Simulation summary

Within PBEsol, monoclinic PdAu₃In₂ (#12) is found to have an electronic DOS in a window of about ±0.4 eV centered on the Fermi energy of 0.314 states/eV per atom.

A gold-on-palladium substitution (site 2 of 5) in tetragonal CaPd₁₂Sn₃ (#123) (8.33% Au-doped) was studied in PBEsol, where its electronic DOS in a window of about ±0.4 eV centered on the Fermi energy equals 0.399 states/eV per atom.

Within HSE06, D019 Ti3Sn (P63/mmc) is found to have an electronic DOS in a window of about ±0.4 eV centered on the Fermi energy of 0.783 states/eV per atom.

Within r2SCAN, Al substituting for Fe (site 5 of 8) in Fe8CoNi (P3m1) (12.5% Al) is found to have an electronic DOS in a window of about ±0.4 eV centered on the Fermi energy of 0.908 states/eV per atom, a spin polarization near the Fermi level of -63.65 %, a net spin magnetic moment per cell of 19.89 Bohr magnetons and a largest atomic spin magnetic moment of 2.668 Bohr magnetons.

A copper-on-ruthenium substitution (next to 1 Co, 4 Ru, 8 Si and 1 W) in tetragonal WRu₃CoSi₅ (#99) (1/12 substitution) was studied in r2SCAN+SOC, where its electronic DOS in a window of about ±0.4 eV centered on the Fermi energy equals 0.432 states/eV per atom.

Within optPBE-vdW, a neutral scandium-on-gallium antisite defect (10-fold site) in tetragonal ScPt₂Ga₇ (#139) (cell size N_atoms = 30) is found to have an electronic DOS in a window of about ±0.4 eV centered on the Fermi energy of 0.295 states/eV per atom.

Within LDA, a silver-on-nickel substitution (site 4 of 5) in monoclinic PtNi₇Ge₈ (#8) (1/14 substitution) is found to have an electronic DOS in a window of about ±0.4 eV centered on the Fermi energy of 0.351 states/eV per atom.

A neutral I-on-Cu antisite in CuI3 (P-1) (32-atom cell) was studied in r2SCAN, where its electronic DOS in a window of about ±0.4 eV centered on the Fermi energy equals 0.492 states/eV per atom.

Within HSE06, orthorhombic HfZr₂Sc₃CoBi₂ (#38) is found to have an electronic DOS in a window of about ±0.4 eV centered on the Fermi energy of 0.572 states/eV per atom and a mixing energy relative to Hf₄Zr₂CoBi₂ and Zr₂Sc₄CoBi₂ in the Amm2 structure of 35.26 meV per atom.

Within HSE06, a gadolinium-on-yttrium substitution (12-fold site) in monoclinic Y₃Cu₄Si₄ (#12) (1/9 substitution) is found to have an electronic DOS in a window of about ±0.4 eV centered on the Fermi energy of 0.181 states/eV per atom, a spin polarization near the Fermi level of -1.27 %, a net spin magnetic moment per cell of 7.067 Bohr magnetons and a largest atomic spin magnetic moment of 7.106 Bohr magnetons.

Within r2SCAN+rVV10, a bismuth-on-antimony substitution in tetragonal Y₄SiSb₂ (#122) (1/8 substitution) is found to have an electronic DOS in a window of about ±0.4 eV centered on the Fermi energy of 0.761 states/eV per atom.

A neutral ytterbium-site vacancy in cubic YbP (#225) (cell size N_atoms = 32) was studied in HSE06, where its electronic DOS in a window of about ±0.4 eV centered on the Fermi energy equals 1.002 states/eV per atom.

monoclinic Ni₃GeS₂Se₂ (#5) was studied in r2SCAN, where its electronic DOS in a window of about ±0.4 eV centered on the Fermi energy equals 0.771 states/eV per atom.

Within r2SCAN+SOC, Ta7Mo (Cmmm) is found to have an electronic DOS in a window of about ±0.4 eV centered on the Fermi energy of 1.168 states/eV per atom.

Within r2SCAN, tetragonal ordered Ta₀.₈Nb₀.₂ (#87) is found to have an electronic DOS in a window of about ±0.4 eV centered on the Fermi energy of 1.281 states/eV per atom.

Within HISS, a neutral Sr vacancy (8-fold site) in Sr2NiGe2 (C2/m) (30-atom cell) is found to have an electronic DOS in a window of about ±0.4 eV centered on the Fermi energy of 0.473 states/eV per atom.